crystal & system & functional & remark & result \\
\hline
amorphous InGaZnO4 with a low mass density of 4.75 g cm⁻³ & O atom (bonded to 2 In, 1 Ga and 1 Zn; 3.34 Å from the defect) at an O vacancy (charge +2; the missing O was bonded to 1 In and 2 Ga; nearest metals In at 2.5 Å, Ga at 2.6 Å, Ga at 2.8 Å, Zn at 3.3 Å and Zn at 3.3 Å) & LAK on r2SCAN geometries & such values missed their lab check; a learned potential made the glass; the sign means little, as η is near 1 & ¹⁷O quadrupole coupling C_Q (eQV_zz/h) 3.44 MHz \\
amorphous Si2N2O network & reaction Si-N + H2O → Si-OH + H-N of one molecule with one Si-N bond, initial state with the molecule next to one 1.79 Å bond chosen for a low-lying saddle point, target Si bound to 4 N, departing N bound to 3 Si at 93° and 156° from the bond & r2SCAN+rVV10 & a learned potential made the glass & attacked-Si Bader charge 3.08 e; QTAIM charge of the leaving N atom -2.30 e; atoms-in-molecules (AIM) net charge of the molecule's oxygen -1.30 e; Bader effective charge of the H atom that undergoes transfer 0.65 e \\